Calculated properties

Sc2CrSiN4 (space group P-6m2)
functional: PW91
density of states within about 0.2 eV of the Fermi energy: 0.405 states/eV per atom
spin polarization ratio near the Fermi energy: -14.21 %
maximum spin magnetic moment on a single atom: 2.818 μB

NbTaN2 (space group P-3m1)
functional: PBEsol
density of states within about 0.2 eV of the Fermi energy: 0.262 states/eV per atom
Fermi-surface average of vF: 4.447 10⁵ m/s

Ti2VMoSi4 (space group Pmm2)
functional: PBEsol
density of states within about 0.2 eV of the Fermi energy: 0.608 states/eV per atom

Heusler MnRh2Sn
functional: r²SCAN+rVV10
density of states within about 0.2 eV of the Fermi energy: 0.293 states/eV per atom
Fermi-surface average of vF: 6.225 10⁵ m/s
spin polarization ratio near the Fermi energy: 58.91 %
maximum spin magnetic moment on a single atom: 3.996 μB

Co3Pd2Ni2 (space group R3m)
functional: PBE
density of states within about 0.2 eV of the Fermi energy: 1.310 states/eV per atom
spin polarization ratio near the Fermi energy: -72.46 %
maximum spin magnetic moment on a single atom: 1.864 μB

MnCo6Pt (space group P4/mmm), -0.75% biaxial strain in the (100) plane
functional: r²SCAN
density of states within about 0.2 eV of the Fermi energy: 0.817 states/eV per atom
spin polarization ratio near the Fermi energy: -61.93 %
maximum spin magnetic moment on a single atom: 3.222 μB

barium vanadium sulfide (space group P6_3/mmc), +3% shear strain between [0001] and [1-100]
functional: optB88-vdW
density of states within about 0.2 eV of the Fermi energy: 0.708 states/eV per atom
spin polarization ratio near the Fermi energy: 81.35 %
maximum spin magnetic moment on a single atom: 0.755 μB

HfAl (space group P4/mmm), on the lattice of TiAl
functional: vdW-DF-cx
density of states within about 0.2 eV of the Fermi energy: 0.675 states/eV per atom
Fermi-surface average of vF: 5.654 10⁵ m/s